Computed values

an independent-particle absorption spectrum (r2SCAN, shifted to HSE06's gap) gives zircon-type TaBO4 (gap: HSE06, wavelength: 589, thickness: 500) a constringence of 40.3. an independent-particle absorption spectrum (r2SCAN, shifted to HSE06's gap) predicts that MgIn2O2Cl4 in C2/m (gap: HSE06, wavelength: 589, thickness: 500) has a constringence of 35.8.